crystal & symmetry & theory & calculated E$_{gap}$ [eV] & experiment \\
\hline
BiTaO$_{4}$ & C2/c & DFT-HSE06 & 4.29 & BiTaO4 (phase not stated): band gap 2.6 eV \\
InSbO4 & Cmmm & DFT-HSE06 & 2.49 & - \\